DFT results

BLYP run on VIr3 in P63/mmc, No. 194, (0001) surface plane, 6.5 Å thick film finished: mean density of states in a window of roughly ±0.2 eV centred on EF = 1.073 states/eV per atom